Computed values

1. hafnium zirconate (HfZrO4) (Pc), Co_Hf, polar orthorhombic phase, Hf and Zr in alternate (001) planes, charge +1, spin 1, about C1 symmetry, nucleus: Co with 6 O at 1.85 to 1.95 Å, part of the defect and with the most spin: r2SCAN on HSE06 geometries (remark: not checked against measurements; a lower, rearranged state exists; the ground state is unsure) ⁵⁹Co nuclear quadrupole coupling constant -104 MHz